First-principles data

DFT-PBEsol gives TiO2 in the rutile structure with Al on 2 of the Ti sites and 1 O site left vacant in 16 formula units (lowest-energy configuration found, (110) film under +2% biaxial strain, space group Cm, ideal rutile axes with a ≤ b) (remark: not checked against measurements; the rutile cell can't hold a distortion that may lower it; for one orientation of the dopants; undoped rutile TiO2 comes out much too soft; includes local shifts around the defects) a mean polar off-centring of titanium along the a axis of 0.036 Å, an average Ti polar off-centering along b of 0.036 Å and a mean Ti polar displacement ⟨uc⟩ of 0.074 Å.

r²SCAN+rVV10 gives SrTiO3 (perovskite, 8 f.u. cell, 2 Y in place of Sr, 2 Al in place of Ti) (one special quasirandom structure, stress-free, space group P1, pseudo-cubic axes ordered a ≤ b ≤ c) (remark: not checked against measurements; omits the quantum motion that keeps real SrTiO3 non-polar; includes local shifts around the defects) a mean polar off-centring of titanium along the a axis of 0.010 Å, an average Ti polar off-centering along b of 0.054 Å and a mean Ti polar displacement ⟨uc⟩ of 0.029 Å.

DFT (LDA) predicts that TiO2 (anatase, 16 f.u.) with Y on 1 of the Ti sites and Cl on 1 of the O sites (zero-stress geometry in Pm, lowest-energy atomic arrangement found, directions of the perfect anatase cell, taking a ≤ b) (remark: not checked against measurements; its symmetry isn't settled; one mode may be slightly unstable; includes local shifts around the defects) has a mean polar off-centring of titanium along the a axis of 0.034 Å, an average Ti polar off-centering along b of 0.000 Å and a mean Ti polar displacement ⟨uc⟩ of 0.004 Å.

r²SCAN+rVV10 predicts that PbTiO3 crystallized in a perovskite lattice (P4mm phase, no external stress, a ≤ b ≤ c in pseudocubic notation) (remark: not checked against measurements; functionals give different forms of the perovskite cell) has a mean polar off-centring of titanium along the a axis of 0.000 Å, an average Ti polar off-centering along b of 0.000 Å and a mean Ti polar displacement ⟨uc⟩ of 0.354 Å.

DFT (LDA) predicts that perovskite SrTiO3 with 2 Gd for Sr and 1 Sr vacancy in 4 formula units (lowest arrangement found, stress-free, space group Pm, pseudocubic axes a ≤ b ≤ c) (remark: not checked against measurements; omits the quantum motion that keeps real SrTiO3 non-polar; includes local shifts around the defects) has a mean polar off-centring of titanium along the a axis of 0.037 Å, an average Ti polar off-centering along b of 0.121 Å and a mean Ti polar displacement ⟨uc⟩ of 0.000 Å.

r²SCAN+rVV10 gives SrTiO3 (perovskite, 4 f.u. cell, 1 La in place of Sr, 1 Al in place of Ti) (lowest arrangement found, (111) film clamped to the lattice of SrRuO3, space group P1, pseudocubic axes a ≤ b ≤ c) (remark: not checked against measurements; functionals disagree on how polar it is; for one orientation of the dopants; omits the quantum motion that keeps real SrTiO3 non-polar; includes local shifts around the defects) a mean polar off-centring of titanium along the a axis of 0.002 Å, an average Ti polar off-centering along b of 0.021 Å and a mean Ti polar displacement ⟨uc⟩ of 0.006 Å.

DFT-PBEsol predicts that perovskite CaTiO3 with 1 Ga substituting for Ti and 1 H interstitial per 8 formula units (zero-stress geometry in P1, lowest-energy atomic arrangement found, axes chosen so that apc ≤ bpc ≤ cpc) (remark: not checked against measurements; includes local shifts around the defects) has a mean polar off-centring of titanium along the a axis of 0.014 Å, an average Ti polar off-centering along b of 0.026 Å and a mean Ti polar displacement ⟨uc⟩ of 0.051 Å.

DFT (LDA) predicts that SrTiO3 crystallized in a perovskite lattice ((001) thin film with in-plane lattice fixed to that of SrRuO3, P1 symmetry, pseudocubic notation with a ≤ b) (remark: not checked against measurements; functionals disagree on how polar it is; its symmetry isn't settled; omits the quantum motion that keeps real SrTiO3 non-polar) has a mean polar off-centring of titanium along the a axis of 0.037 Å, an average Ti polar off-centering along b of 0.009 Å and a mean Ti polar displacement ⟨uc⟩ of 0.004 Å.